Calculated properties

| crystal | system | method | remark | result |
|---|---|---|---|---|
| SiMe3(OMe) adsorbed on amorphous Al2O3 with 7.2 OH per nm² | adsorbed as the whole molecule, 0.90 per square nanometre | RPA@PBEsol//r2SCAN+rVV10 | not checked against measurements; one small patch, and a learned potential made the glass; the surface is metastable, as it has a lower form | adsorption energy (negative if bound) -0.92 eV |
| CH₃NCO_ads on copper (111) | - | RPBE//rev-vdW-DF2 | the same calculation in rev-vdW-DF2 missed its lab check | adsorption energy E_ads (negative = bound) 0.54 eV; E_f (vs. CH₄(g), NH₃(g), H₂O(g), H₂(g)) 4.45 eV |
| HF adsorbed on fluorinated anatase TiO2(001), with 4.7 terminal F per nm² | adsorbed as the whole molecule, 0.78 per square nanometre | ωB97M-V//r2SCAN+rVV10 | not checked against measurements; the real surface's reconstruction is left out | adsorption energy (negative if bound) -0.54 eV |
| W(CO)₆ on an AlN(0001) slab with NH₂ on three out of four top Al atoms and NH₃ on the others | adsorbed as the whole molecule, 1.00 per square nanometre | RPBE-D3//r2SCAN+rVV10 | not checked against measurements; the slab has an unscreened polarization field | adsorption energy (negative if bound) -0.49 eV |
| Cu(dmap)2 adsorbed on Al-terminated θ-CuAl2(001) | dmap: 1-dimethylamino-2-propoxide | r2SCAN+rVV10//rev-vdW-DF2 | the same calculation in rev-vdW-DF2 missed its lab check | adsorption energy E_ads (negative = bound) -4.61 eV; energy of formation from Cu(s), CH₄(g), H₂O(g), NH₃(g) and H₂(g) 6.91 eV |
| AlMe3 adsorbed on GaN(0001), with OH on three in four of the top Ga atoms and H2O on the rest | adsorbed as the whole molecule, 0.95 per square nanometre | RPBE-D3//r2SCAN+rVV10 | not checked against measurements; the slab has an unscreened polarization field; counts from the monomer, though the vapour can be largely dimers; the surface is metastable, as it has a lower form; at best metastable, as a reacted form is lower in r2SCAN+rVV10 | adsorption energy (negative if bound) -0.96 eV |
| H₂O on unpassivated GaSb(110) | adsorbed as the whole molecule, 0.63 per square nanometre | rev-vdW-DF2//r2SCAN+rVV10 | the same calculation in r2SCAN+rVV10 missed its lab check | adsorption energy (negative if bound) -0.67 eV |
| benzene adsorbed on bare monoclinic ZrO2(-111) | adsorbed as the whole molecule, 0.75 per square nanometre | ωB97M-V//r2SCAN+rVV10 | - | adsorption energy (negative if bound) -1.00 eV |
| adsorbed SiF₂ on a bare monoclinic HfO₂ (-111) surface | adsorbed as the whole molecule, 0.76 per square nanometre | RPBE-D3//r2SCAN+rVV10 | not checked against measurements; a bond of the surface opens | adsorption energy (negative if bound) 0.21 eV |
| BF₃ on bare θ-phase TaN(0001) terminating in Ta | adsorbed as the whole molecule, 1.12 per square nanometre | rev-vdW-DF2 | the same calculation in r2SCAN+rVV10 missed its lab check; the surface is metastable, as it has a lower form | adsorption energy (negative if bound) -1.24 eV |
| MgCp2 adsorbed on Si(100)-(2×1), with one OH and one H on each dimer, and every OH on the same side of the row | adsorbed as the whole molecule, 0.85 per square nanometre | rev-vdW-DF2//r2SCAN+rVV10 | not checked against measurements | adsorption energy (negative if bound) -0.62 eV |
| V(NEtMe)4 adsorbed on α-cristobalite SiO2(101) with 4.9 single silanols per nm² | coverage 0.61 per nm², intact | HSE06-D3//r2SCAN+rVV10 | the same calculation in r2SCAN+rVV10 missed its lab check | adsorption energy (negative if bound) -1.11 eV |
| CH₃NH₂_ads on ruthenium (0001) | - | optB88-vdW//rev-vdW-DF2 | the same calculation in rev-vdW-DF2 missed its lab check | adsorption energy E_ads (negative = bound) -1.38 eV; formation energy relative to CH₄(g), NH₃(g) and H₂(g) -0.35 eV |
| CH2CF2/Ir(111) | - | rev-vdW-DF2 | this method missed its lab check | adsorption energy E_ads (negative = bound) -1.44 eV; formation energy relative to CH₄(g), HF(g) and H₂(g) 2.29 eV |
| CH₃CCCCH_ads on molybdenum (110) | - | rev-vdW-DF2 | this method missed its lab check | adsorption energy E_ads (negative = bound) -5.64 eV; reaction energy of formation from gaseous CH₄ and gaseous H₂ 3.50 eV |
| Pt(MeCp)Me3 adsorbed on bare bixbyite In2O3(111) | adsorbed as the whole molecule, 0.56 per square nanometre | rev-vdW-DF2//r2SCAN+rVV10 | not checked against measurements | adsorption energy (negative if bound) -0.99 eV |
| Al(CH3)3 adsorbed on Al-terminated RuAl(100) precovered with 1.9 tmm per nm² | 1.07 nm² cell, tmm: trimethylenemethane | RPBE//rev-vdW-DF2 | the same calculation in rev-vdW-DF2 missed its lab check on clean surfaces | adsorption energy E_ads (negative = bound) -0.18 eV; change in adsorption energy relative to the clean surface (positive = weaker binding) 0.37 eV |
| Ni(iPr-amd)2 adsorbed on Al/Ni-terminated NiAl(110) precovered with 21.9 Ni per nm² | 1.64 nm² cell, iPr-amd: N,N'-diisopropylacetamidinate | rev-vdW-DF2 | this method missed its lab check on clean surfaces | adsorption energy E_ads (negative = bound) -3.67 eV |
| RuO₄/(2×1)-O/W(110) with half a monolayer of threefold-site O | adsorbed as the whole molecule, 0.88 per square nanometre | rev-vdW-DF2 | not checked against measurements; at best metastable, as a reacted form is lower in r2SCAN+rVV10 | adsorption energy (negative if bound) -3.44 eV |
| CF₄ adsorbed on Si₀.₅Ge₀.₅(100) terminated by OH at every dimer Si and H at every dimer Ge, on alternating sides of the row | adsorbed as the whole molecule, 0.82 per square nanometre | rev-vdW-DF2//r2SCAN+rVV10 | not checked against measurements; one random arrangement of the alloy | adsorption energy (negative if bound) -0.17 eV |
| RhCp(CO)2 adsorbed on Rh(111) precovered with 1.9 (Cp) per nm² | slab area 1.57 × 10⁻¹⁴ cm² per cell | r2SCAN+rVV10//rev-vdW-DF2 | the same calculation in rev-vdW-DF2 missed its lab check on clean surfaces; the slab's lower magnetic state isn't used | adsorption energy E_ads (negative = bound) -3.66 eV |
| atomic N adsorbed on hydroxylated hexagonal La2O3(0001), with 10.0 OH per nm² | areal density of adsorbates: 0.83 nm⁻² | ωB97M-V//r2SCAN+rVV10 | not checked against measurements; one of several forms of this termination; the surface is metastable, as it has a lower form; a bond of the surface opens | adsorption energy (negative if bound) -1.78 eV; ΔE_ads relative to ½ N₂(g) 3.23 eV |
| SiH3(NMe2) adsorbed on bare Co(0001) | coverage 1.19 per nm², intact | r2SCAN+rVV10 | this method missed its lab check; partly dissociated, with a bond stretched by over 18%; at best metastable, as a reacted form is lower in r2SCAN+rVV10 | adsorption energy (negative if bound) -2.59 eV |
| BCl₃ adsorbed at the bare (001) face of β-Mo₂N | adsorbed as the whole molecule, 0.69 per square nanometre | vdW-DF2 | the same calculation in r2SCAN+rVV10 missed its lab check; the surface is metastable, as it has a lower form; at best metastable, as a reacted form is lower in r2SCAN+rVV10 | adsorption energy (negative if bound) -1.54 eV |
| PH₃ adsorbate on (2×1)-reconstructed diamond(100) terminated by one H per surface dimer atom | adsorbed as the whole molecule, 0.99 per square nanometre | rev-vdW-DF2//r2SCAN+rVV10 | not checked against measurements | adsorption energy (negative if bound) -0.15 eV |
| SiCl₃OC(CH₃)(CHC(CH₃)(O)) on the Ni/Si-terminated NiSi(111) surface | - | RPBE//rev-vdW-DF2 | the same calculation in rev-vdW-DF2 missed its lab check; a lower, chelated state may have been missed | adsorption energy E_ads (negative = bound) -0.33 eV; formation energy relative to CH₄(g), H₂O(g), SiH₄(g), HCl(g) and H₂(g) 3.71 eV |
| O₂ on Al/Ir-terminated IrAl(110) | - | optB88-vdW//rev-vdW-DF2 | the same calculation in rev-vdW-DF2 missed its lab check; some starts fell apart, so it may be short-lived | adsorption energy E_ads (negative = bound) -1.38 eV; reaction energy of formation from gaseous H₂O and gaseous H₂ 3.39 eV |
| ZrCl4 adsorbed on bare Ni(111) | coverage 1.20 per nm², intact | rev-vdW-DF2 | the same calculation in r2SCAN+rVV10 missed its lab check | adsorption energy (negative if bound) -1.95 eV |
| H₂S on the bare CoSi₂(111) surface, terminated by a complete Si-Co-Si trilayer | adsorbed as the whole molecule, 0.91 per square nanometre | rev-vdW-DF2 | not checked against measurements; at best metastable, as a reacted form is lower in r2SCAN+rVV10 | adsorption energy (negative if bound) -0.67 eV |
| AlCl3 adsorbed on 4H-SiC(0001), with one OH on each top Si atom | coverage 1.02 per nm², intact | RPA+rSE@PBEsol//r2SCAN+rVV10 | not checked against measurements; an idealized termination; counts from the monomer, though the vapour can be largely dimers | adsorption energy (negative if bound) -1.62 eV |
| MeSH adsorbed on TiN(111), with a full layer of O in the places of the next N, and H on one O in three | adsorbed as the whole molecule, 1.08 per square nanometre | r2SCAN+rVV10 | not checked against measurements; an idealized termination | adsorption energy (negative if bound) -0.58 eV |
| RuCp2 adsorbed on a free monolayer of WSe2 | adsorbed as the whole molecule, 0.66 per square nanometre | RPBE-D3//r2SCAN+rVV10 | not checked against measurements | adsorption energy (negative if bound) -0.58 eV |